When Au2InPd7Sn2 intermetallic (space group Cm, monoclinic) (at 10 GPa) is calculated with hybrid DFT (HSE06), the calculated band gap is 0.00 eV.